{"compound": "Cd₂In₃GaO₈", "space_group": "R3̄m, #166", "method": "MACE-MPA-0 (machine-learned potential)", "heat of formation [eV per atom]": -1.64}
{"compound": "K₂CaNI", "space_group": "P4/mmm, #123", "method": "optB86b-vdW", "remark": "doubtful", "atomic volume [Å^3/atom]": 29.8}
{"compound": "AlLuO3", "space_group": "P3m1", "method": "SevenNet-l3i5+D3(BJ) (machine-learned potential)", "heat of formation [eV per atom]": -3.19}
{"compound": "ordered GaP₀.₈As₀.₂", "space_group": "I4̄m2, #119", "method": "AM05", "heat of formation [eV per atom]": -0.38}